Hf3 Pt1 S7 Se1 [P3m1, No. 156] by rev-vdW-DF2 → Hill-averaged shear modulus GH 29.03 GPa, isotropic Young's modulus in the Voigt–Reuss–Hill (VRH) scheme 70.56 GPa, C11 151.6 GPa, C12 33.09 GPa, C13 12.25 GPa
GdSH [P-6m2] by MACE-MPA-0 (machine-learned potential) → Hill-averaged shear modulus GH 64.83 GPa, isotropic Young's modulus in the Voigt–Reuss–Hill (VRH) scheme 155.2 GPa, C11 178.6 GPa, C12 51.46 GPa, C13 28.44 GPa, C33 193.9 GPa
VMnFeSn [F-43m] by MACE-MPA-0 (machine-learned potential) → Hill-averaged shear modulus GH 56.25 GPa, isotropic Young's modulus in the Voigt–Reuss–Hill (VRH) scheme 150.0 GPa, C11 194.5 GPa, C12 128.2 GPa, C44 80.13 GPa, ν_VRH 0.334
As1 B4 N1 P2 [Pmm2, No. 25] by PBEsol → Hill-averaged shear modulus GH 145.7 GPa, isotropic Young's modulus in the Voigt–Reuss–Hill (VRH) scheme 345.9 GPa, ν_VRH 0.187, Vickers hardness predicted by an empirical model 21.99 GPa, polycrystalline P-wave velocity 9.938 km s⁻¹
bismuth selenoiodide [P21/m, No. 11] by SevenNet-l3i5+D3(BJ) (machine-learned potential) → Hill-averaged shear modulus GH 6.68 GPa, isotropic Young's modulus in the Voigt–Reuss–Hill (VRH) scheme 17.95 GPa, ν_VRH 0.344
NaAg2InCl6 [R3] by PBEsol → Hill-averaged shear modulus GH 7.85 GPa, isotropic Young's modulus in the Voigt–Reuss–Hill (VRH) scheme 21.91 GPa, C11 50.30 GPa, C12 34.71 GPa, C13 27.41 GPa
gold aluminum oxide (AuAlO2) [Pna21, No. 33] by MACE-MPA-0 (machine-learned potential) → Hill-averaged shear modulus GH 32.72 GPa, isotropic Young's modulus in the Voigt–Reuss–Hill (VRH) scheme 88.81 GPa, ν_VRH 0.357, polycrystalline P-wave velocity 4.463 km s⁻¹, shear sound speed (polycrystalline) 2.105 km s⁻¹, Debye characteristic temperature from elastic data 290.0 K
Cs2PtBi2 intermetallic [Cmcm, No. 63], lattice fixed to that of Cs2PtSb2 by PBEsol → Hill-averaged shear modulus GH 7.92 GPa, isotropic Young's modulus in the Voigt–Reuss–Hill (VRH) scheme 20.77 GPa, ν_VRH 0.312, polycrystalline P-wave velocity 1.943 km s⁻¹, shear sound speed (polycrystalline) 1.015 km s⁻¹